[r2SCAN+rVV10] ZrBaSe2S (space group Pnma): shear modulus of elasticity = 31 GPa, Young's modulus = 78 GPa
[r2SCAN+U] vanadium(III) oxyfluoride (space group P-1): shear modulus of elasticity = 80 GPa, Young's modulus = 208 GPa
[PBEsol] CoNiKSe2 (space group I-4m2): shear modulus of elasticity = 27 GPa, Young's modulus = 67 GPa
[r2SCAN] Fe5Sn7 (space group I4mm): shear modulus of elasticity = 40 GPa, Young's modulus = 99 GPa
[r2SCAN] Ni2Mn3O8 (space group C2/m): shear modulus of elasticity = 86 GPa, Young's modulus = 218 GPa
[r2SCAN] Rh4AsTe3 (space group Pmm2): shear modulus of elasticity = 37 GPa, Young's modulus = 102 GPa
[r2SCAN] Al4NiCo2 (space group P4/mmm): shear modulus of elasticity = 95 GPa, Young's modulus = 233 GPa
[r2SCAN] FeTe2 (space group Pa-3): shear modulus of elasticity = 37 GPa, Young's modulus = 82 GPa
[r2SCAN] Nb3Mo (space group Fm-3m): shear modulus of elasticity = 28 GPa, Young's modulus = 81 GPa
[r2SCAN] Ga2Mn9Ti6Si (space group C222_1): shear modulus of elasticity = 86 GPa, Young's modulus = 194 GPa
[r2SCAN] Cr3Fe3Ge2B (space group P-62m): shear modulus of elasticity = 68 GPa, Young's modulus = 170 GPa
[r2SCAN] SnFe2CdAg4O8 (space group P2/c): shear modulus of elasticity = 31 GPa, Young's modulus = 86 GPa